1. cubic diamond (carbon), Be-vacancy complex, charge -1, spin 1/2, about Cs symmetry, nucleus: C with 3 C at 1.50 to 1.53 Å and 1 Be at 1.81 Å, 2.97 Å from the atom with the most spin, mean of 2 alike: DD-PBE0 on HSE06 geometries ¹³C Fermi contact term a -10.2 MHz, dipolar ¹³C hyperfine coupling constant T (A∥ = a_iso + 2T) -3.52 MHz, site spin magnetisation (Voronoi-cell integration) -0.030 electrons
2. 3C-silicon carbide (space group F-43m), pair made of C on the Si site and an interstitial H atom, 3C polytype, charge 0, spin 1/2, about C3v symmetry, nucleus: C with 1 C at 1.57 Å and 3 Si at 1.90 to 1.95 Å, 1.57 Å from the atom with the most spin, mean of 3 alike: DD-PBE0 on HSE06 geometries ¹³C Fermi contact term a -10.5 MHz, dipolar ¹³C hyperfine coupling constant T (A∥ = a_iso + 2T) 1.76 MHz, site spin magnetisation (Voronoi-cell integration) 0.017 electrons